{"compound": "cesium potassium bromide (CsK2Br3)", "space_group": "I4/mmm", "method": "PBEsol", "bulk modulus K [GPa]": 14}
{"compound": "Sr2GeNAs", "space_group": "P21/m", "system": "(010) surface, 5.9 Å film", "method": "mBEEF", "remark": "doubtful: it includes the strain energy of another functional's geometry", "surface formation energy [J/m2]": 0.49}
{"compound": "Br2CdI2Pb", "space_group": "C2/m", "system": "isolated sheet, 1L", "method": "r2SCAN+D3(BJ)", "EA [eV]": 3.65}
{"compound": "ReSTe", "space_group": "I-4m2", "system": "Pt atom occupying a Re lattice site, site fraction 1/8", "method": "PET-OMat-S+D3(BJ) (machine-learned potential)", "ΔE_sub [eV]": 1.71}
{"compound": "calcium tin sulfide (CaSn2S5)", "space_group": "Pmmn", "system": "isolated sheet, N = 3 layers", "method": "GW (G0W0 from PBEsol)", "calculated min. direct gap [eV]": 2.700}
{"compound": "ZrFe4Au intermetallic", "space_group": "F-43m", "method": "HISS", "remark": "doubtful: the cells may be in different spin or electronic states, so their differences needn't come from the stated change", "D(E) averaged from about 0.4 eV below to about 0.4 eV above EF [states/eV per atom]": 0.397, "spin polarization ratio near the Fermi energy [%]": -6.34, "largest local spin magnetic moment μ_spin [μ_B]": 3.125}
{"compound": "Cu3Au5In intermetallic", "space_group": "Imm2", "method": "r2SCAN+rVV10+SOC", "D(E) averaged from about 0.4 eV below to about 0.4 eV above EF [states/eV per atom]": 0.305, "mixing enthalpy with respect to I4/mmm Cu8In and I4/mmm Au8In [meV per atom]": -28.73}
{"compound": "Zr2NiZn3 intermetallic", "space_group": "P63/mmc", "method": "PBEsol", "D(E) averaged from about 0.4 eV below to about 0.4 eV above EF [states/eV per atom]": 0.872, "G_Hill [GPa]": 76.34, "Hill-averaged Young's modulus [GPa]": 192.3, "elastic modulus C11 [GPa]": 221.7, "elastic modulus C12 [GPa]": 88.52, "elastic modulus C13 [GPa]": 81.28}
{"compound": "SrCa6", "space_group": "R-3", "method": "r2SCAN", "D(E) averaged from about 0.4 eV below to about 0.4 eV above EF [states/eV per atom]": 1.324}
{"compound": "VMo4Ir5 intermetallic", "space_group": "P4/mmm", "system": "(1 1 0) face, 7.7 Å thick film", "method": "r2SCAN", "calculated energy gap [eV]": 0.00}
{"compound": "Ta13Nb3 intermetallic", "space_group": "Amm2", "system": "neutral vacancy on the Nb sublattice (next to 2 Nb and 6 Ta), tantalum-rich, 32 atoms/cell", "method": "PBEsol", "ΔEf [eV]": 3.04}
{"compound": "potassium iron selenide (KFeSe2)", "space_group": "C2/c", "system": "Mn atom occupying a Fe lattice site, site fraction 1/8", "method": "r2SCAN", "lattice parameter a [angstrom]": 7.413, "lattice parameter b [angstrom]": 11.70, "cell parameter along the c axis [angstrom]": 5.682, "avg. dopant–NN distance (4 neighbors) [angstrom]": 2.377, "lattice volume change on a per-atom basis [%]": 0.711}